Computed values

At the r2SCAN+rVV10 level, the band of the O-H stretch of OH bonded to Si (the higher in wavenumber of 2 such; one mode per cell) at the reacting site after the step O-HfCl3* + Me2NNH2 → O-HfCl2(NHNMe2)* + HCl (earlier: HfCl4 binds at O-H and loses Cl as HCl) on (101) surface of α-cristobalite SiO2 with 4.9 Q³ silanols/nm² (1.6 nm² cell) (remark: not checked against measurements; the product may have lower forms) shows an infrared intensity (per cell, field normal to the surface) of 41 km/mol. At the GGA-PBEsol level, the band of the O-H stretch of hydrogen-bonded OH bonded to two Hf (the 3rd highest in wavenumber of 3 such; one mode per cell) at the reacting site after the step O-H* + TiCl4 → O-TiCl3* + HCl on hydroxylated m-HfO2(-111) surface (OH coverage: 2.3 nm⁻² terminal, 2.3 nm⁻² bridging) (1.3 nm² cell) (remark: not checked against measurements; the product may have lower forms; rough, from few k-points) shows an infrared intensity (per cell, summed over both in-plane directions) of 2800 km/mol. According to rev-vdW-DF2, the band of the C-C stretch of CH bonded to two C and Ru (mixed with the bend of CH bonded to two C and Ru; the higher in wavenumber of 2 such; 2 modes per cell) at the reacting site after the step Si-H* + RuCp2 → Si-Ru(C5H5)* + CpH on 2×1-reconstructed (100) face of silicon with one hydrogen atom chemisorbed on every dimer atom (1.2 nm² cell) (remark: not checked against measurements; the product may have lower forms) has an infrared intensity (per cell, field normal to the surface) of 1.5 km/mol. At the r2SCAN+rVV10 level, the band of the rock of NH2 bonded to Si (one mode per cell) at the reacting site after the step N-H* + SiH3(NiPr2) → N-SiH3* + HNiPr2 on β-Si3N4(0001) covered with NH2 (6.0 nm⁻²) and NH (6.0 nm⁻²) (1.5 nm² cell) (remark: not checked against measurements; the product may have lower forms) shows an infrared intensity (per cell, field normal to the surface) of 0.6 km/mol.